Computed values

crystal	case	theory	remark	(+1/0) charge transition level above the VBM of amorphous ZrO2 [eV]
interstitial H near the a-ZrO2/a-Al2O3 interface	depth of 0.3 Å in amorphous Al2O3 from interface 2, 1 O neighbor(s) in charge state +1, 2 Zr neighbor(s) in charge state -1	r2SCAN meta-GGA	one site in one model; one charge is only metastable; the H stays a proton, with its electrons on the stack's own atoms; the same calculation in HSE06 missed its lab check	4.24